[SCAN+rVV10] OsAgCsO4 [I-4]: electron effective mass = 0.93 m_0
[PBEsol] AgCuAl2S4 [I-42m]: formation energy from the elements = -0.77 eV per atom
[PET-OMAD-S (machine-learned potential)] BiKSTe [R3m] (remark: without LO-TO splitting): highest optical phonon frequency at Γ = 205 cm^-1
[Stillinger-Weber (force field)] Cd2Hg2Se2STe [Pm]: volume = 28.5 A^3/atom
[r2SCAN] Co2ZrCa [P4/mmm]: calculated energy band gap = 0.00 eV
[BEEF-vdW] Se (elemental selenium) [Cmme]: minimum optical phonon frequency ω_min at the Γ point (imaginary modes negative) = 28.34 cm^-1
[PBEsol] Ac4N2Te3 [C2/m]: theoretical density = 7.941 g/cc, mean nearest-neighbor separation = 2.662 angstrom, unit cell dimension a = 14.69 angstrom, b lattice parameter = 4.382 angstrom, lattice parameter c = 10.03 angstrom, lattice parameter β (conventional cell) = 121.3 degrees
[r2SCAN] InC3O6H3 [R3m]: minimum optical phonon frequency ω_min at the Γ point (imaginary modes negative) = 53.83 cm^-1, average high-frequency dielectric constant = 3.241, polarization-averaged long-wavelength refractive index = 1.800, birefringence n∥ − n⊥ relative to the optic axis = -0.025
[PET-OMat-S (machine-learned potential)] Pd8Te [I4/mmm], +2% axial strain along [001] at fixed cross-section (remark: without LO-TO splitting): highest optical phonon frequency at Γ = 171 cm^-1
[PBEsol] InGaZnO4 (indium gallium zinc oxide) [R3m], (0001) biaxial strain, ε = -1%: volume = 11.5 A^3/atom
[PBEsol] Cd2SeTe [R3m], uniaxial [0001] strain of -1%: volume = 31.1 A^3/atom
[PBEsol] CsVOBr3Cl [P1]: formation energy from the elements = -1.54 eV per atom
[PBEsol] rock-salt SnTe [Fm-3m], +2% biaxial strain in the (111) plane, other dimensions held (remark: doubtful: the k-mesh, or the interpolation on it, may be too coarse): minimum optical phonon frequency ω_min at the Γ point (imaginary modes negative) = -40.09 cm^-1
[r2SCAN] GaAlAg2O4 [P-3m1], superlattice period 1 + 1: formation energy from the elements = -1.83 eV per atom
[PET-OMat-S (machine-learned potential)] CaAlLaGa [F-43m]: VRH shear modulus G = 24.96 GPa, isotropic Young's modulus in the Voigt–Reuss–Hill (VRH) scheme = 62.56 GPa, single-crystal elastic constant C11 = 57.85 GPa, single-crystal elastic constant C12 = 34.41 GPa, single-crystal elastic constant C44 = 41.18 GPa, νH = 0.253
[HSE06] Zn5Sn3Se8 [R-3m]: electronic density of states near the Fermi level (within about 0.4 eV) = 0.108 states/eV per atom
[HSE06] VHf3C2Si2 [P3m1]: calculated energy band gap = 0.00 eV
[HISS] SnPb3Se2S2 [C2/m]: volume = 27.2 A^3/atom
[PBEsol] CaNb2O6 (calcium metaniobate) [C2/m], (001) biaxial strain, ε = +1%: minimum optical phonon frequency ω_min at the Γ point (imaginary modes negative) = 129.3 cm^-1, average high-frequency dielectric constant = 4.286, polarization-averaged long-wavelength refractive index = 2.070; vs measured: CaNb2O6 (fersmite, Pbcn): refractive index = 2.19 (at 589 nm, greatest principal value, natural mineral, about 6 wt% rare-earth oxides and 2 wt% TiO2)
[PBEsol] Pb2AcAgSe4 [I4/mmm]: minimum optical phonon frequency ω_min at the Γ point (imaginary modes negative) = -44.97 cm^-1
[r2SCAN] AlPt2Ti3 [P4/mmm] (remark: without LO-TO splitting): highest optical phonon frequency at Γ = 327 cm^-1
[PBEsol] HgAgCuI4 [I-4]: bulk elastic modulus = 16 GPa
[PET-OMat-S (machine-learned potential)] NbNi2Ga [Fm-3m], on the lattice of VNi2Ga (remark: without LO-TO splitting): highest optical phonon frequency at Γ = 245 cm^-1
[PBEsol] AgHg2GaTe4 [I-42m], -2.4% biaxial strain in the (001) plane: E_strained − E_unstrained = 5.226 meV/atom, ⟨σ∥⟩ (tension positive) = -1.120 GPa